Computed values

revPBE gives platinum (Pt) (space group No. 225) a density of states within about 0.4 eV of the Fermi level of 1.567 states/eV per atom.

DFT-PBEsol gives HfZrPd2Sn2 (space group No. 115) (1 + 1 superlattice) a hole mass (harmonic mean over directions) of 0.540 m_e.

DFT (r2SCAN) predicts that CsRbAu2Te2 (space group No. 25) (1 + 1 superlattice) has an electron effective mass of 0.44 m_e.

DFT (LDA) predicts that BaPBr (space group Cc) (remark: doubtful: the gap is so narrow that the bands may be inverted) has a hole mass (harmonic mean over directions) of 1.036 m_e.

DFT-PBE predicts that CdHgSeTe (space group No. 160) has a volume of 33.3 Å³/atom.

LDA (VWN) predicts that an isolated sheet of indium monotelluride (InTe) (two layers, turned 180°, Te over Te) has a calculated band gap of 1.10 eV.

MACE-MPA-0 (machine-learned potential) gives KLaTiRuO6 (space group No. 99) (1 + 1 superlattice) a shear modulus (Hill average) of 64.94 GPa, a Young's modulus (Hill average) of 173.0 GPa, a highest zone-centre vibration of the computed cell of 702.6 cm⁻¹, a Poisson's ratio (Hill average) of 0.332, a longitudinal speed of sound in a polycrystal of 6.775 km/s and a transverse speed of sound in a polycrystal of 3.397 km/s.

DFT-PBEsol predicts that PtNiSiGe (space group No. 4) (2 + 2 superlattice) has a density of states within about 0.4 eV of the Fermi level of 0.312 states/eV per atom.